DFT results

1. solid Zr(acac)3(OiPr), molecular crystal, space group Pna21, 4 formula units per primitive cell: rev-vdW-DF2 average length of the Zr–O bonds 2.163 Å, shortest intermolecular C···H distance 2.71 Å, shortest intermolecular O···H distance 2.47 Å, shortest intermolecular H···H distance 2.29 Å, shortest intermolecular Zr···C distance 4.16 Å